Computed values

When a calcium dopant on a sodium site (CaNa) in monoclinic La1 Na1 Ni1 O6 W1 (P2_1/m) (1 in 4) is calculated with HSE, the calculated largest eigenvalue gap in the neighborhood of the Fermi level is 3.014 eV, the calculated energy gap between occupied and unoccupied states is 1.063 eV, the net spin magnetic moment per cell is 7 μB and the largest on-site spin moment is 1.752 μB. When a ruthenium dopant on a calcium site (RuCa) in rock-salt CaO (1 in 16) is calculated with HISS, the calculated largest eigenvalue gap in the neighborhood of the Fermi level is 4.799 eV and the calculated energy gap between occupied and unoccupied states is 4.799 eV. Measurements on undoped CaO (NaCl type, Fm-3m) find a band gap of 7.0 eV (approximate value). When an antimony dopant on a bismuth site (SbBi) in trigonal Bi1 Br6 Cs1 Ge1 (P312) (16.7% Sb) is calculated with DD-RSH-CAM, the calculated largest eigenvalue gap in the neighborhood of the Fermi level is 4.599 eV and the calculated energy gap between occupied and unoccupied states is 4.599 eV. When tetragonal Pb3 Se1 Sn1 Te3 (P4mm) is calculated with r²SCAN, the calculated largest eigenvalue gap in the neighborhood of the Fermi level is 0.237 eV and the calculated energy gap between occupied and unoccupied states is 0.237 eV. We ran HISS on rhombohedral I2 Rb1 Tl1 (R-3m) and found that its calculated largest eigenvalue gap in the neighborhood of the Fermi level is 4.113 eV and its calculated energy gap between occupied and unoccupied states is 4.113 eV. When the neutral boron self-interstitial (B_i) in rhombohedral B2 O6 Ra1 Sn1 (R-3) (40-atom cell) is calculated with PBEsol0, the calculated largest eigenvalue gap in the neighborhood of the Fermi level is 3.577 eV, the net spin magnetic moment per cell is 1 μB and the largest on-site spin moment is 0.546 μB. We ran r2SCAN+rVV10 on monoclinic Cd1 Cs4 Pb2 Zn1 (C2/m) and found that its calculated largest eigenvalue gap in the neighborhood of the Fermi level is 0.548 eV and its calculated energy gap between occupied and unoccupied states is 0.548 eV. When Ge substituting for Ti in anatase TiO2 (I41/amd) (1 in 18) is calculated with r2SCAN+D3(BJ)-ATM, the calculated largest eigenvalue gap in the neighborhood of the Fermi level is 2.605 eV and the calculated energy gap between occupied and unoccupied states is 2.605 eV. Experiment gives undoped TiO2 (anatase, I41/amd) a band gap of 3.2 eV (bulk value).